{"formula": "Cl-segregated Σ13(510) tungsten grain boundary (interstitial position 1)", "xc": "LDA (SIESTA, on a learned potential's structure, basis: double-ζ polarised, mesh ang: 28, transmission mesh ang: 130)", "specific resistance [fΩ m²]": 1.693}
{"formula": "a Σ5 twist (100) grain boundary in Cu with its roomy atom taken out and its tight atom taken out", "xc": "LDA (SIESTA, on a learned potential's structure, basis: double-ζ polarised, transmission mesh ang: 130)", "specific resistance [fΩ m²]": 0.227}
{"formula": "Σ5(310) CSL boundary in Cu decorated with C at interstice no. 3", "xc": "LDA (SIESTA, on a learned potential's structure, single-ζ)", "specific resistance [fΩ m²]": 0.625}
{"formula": "O-decorated Σ7(123) GB in Cu (interstitial position 1)", "xc": "LDA (SIESTA, on a learned potential's structure, single-ζ, mesh ang: 28, reach ang: 12, transmission mesh ang: 130)", "specific resistance [fΩ m²]": 0.822}
{"formula": "Σ11(332) tungsten grain boundary co-doped with interstitial sulfur (site 2) and interstitial oxygen (site 3)", "xc": "LDA (CP2K, on a learned potential's structure)", "specific resistance [fΩ m²]": 1.666}
{"formula": "(10-13) grain boundary in ruthenium with carbon occupying interstitial position 1", "xc": "LDA (CP2K, on a learned potential's structure, grid ry: 600, mesh ang: 28, transmission mesh ang: 130)", "specific resistance [fΩ m²]": 0.377}
{"formula": "Mo Σ17(530) boundary (O in interstitial void no. 1)", "xc": "r2SCAN (CP2K, on a learned potential's structure, transmission mesh ang: 130)", "specific resistance [fΩ m²]": 0.952}
{"formula": "S-decorated Σ7(123) GB in Mo (interstitial position 1)", "xc": "r2SCAN (CP2K, on a learned potential's structure, f shell: True, mesh ang: 28, transmission mesh ang: 130)", "specific resistance [fΩ m²]": 0.966}
{"formula": "variant 2 of the Ru (21-30) GB", "xc": "r2SCAN (CP2K, on a learned potential's structure)", "specific resistance [fΩ m²]": 1.036}
{"formula": "a (10-12) grain boundary in Ru with O in hole 1 and C for its roomy atom and S for its tight atom", "xc": "LDA (CP2K, on a learned potential's structure)", "specific resistance [fΩ m²]": 1.066}
{"formula": "Σ17(530) molybdenum grain boundary with sulfur and carbon co-segregated to interstitial positions 1 and 3, respectively", "xc": "r2SCAN (our DFT code, on a learned potential's structure)", "specific resistance [fΩ m²]": 1.358}
{"formula": "F-doped Ir Σ3(112) grain boundary (interstitial site 1)", "xc": "r2SCAN (our DFT code, on a learned potential's structure, mesh ang: 28, transmission mesh ang: 130)", "specific resistance [fΩ m²]": 0.78}
{"formula": "a Σ17(410) grain boundary in Cu with C in hole 1 and O in hole 2 and O in hole 3 and C for its roomy atom", "xc": "r2SCAN (CP2K, on a learned potential's structure)", "specific resistance [fΩ m²]": 1.377}
{"formula": "a Σ5(210) grain boundary in Cu with C in hole 2 and S for its roomy atom", "xc": "LDA (SIESTA, on a learned potential's structure, single-ζ)", "specific resistance [fΩ m²]": 0.801}
{"formula": "Σ17(410) Cu GB with S_Cu at the loose site", "xc": "r2SCAN (CP2K, on a learned potential's structure, mesh ang: 28, transmission mesh ang: 130)", "specific resistance [fΩ m²]": 0.755}
{"formula": "Cl-doped Ir Σ3(112) grain boundary (interstitial site 1)", "xc": "LDA (SIESTA, on a learned potential's structure, single-ζ)", "specific resistance [fΩ m²]": 0.877}
{"formula": "a (10-13) grain boundary in Ru with S in hole 1 and O in hole 3", "xc": "r2SCAN (our DFT code, on a learned potential's structure)", "specific resistance [fΩ m²]": 0.696}
{"formula": "Si-doped Ir Σ3(112) grain boundary (interstitial site 1)", "xc": "LDA (SIESTA, on a learned potential's structure, basis: double-ζ polarised, mesh ang: 28, reach ang: 12, transmission mesh ang: 130)", "specific resistance [fΩ m²]": 0.573}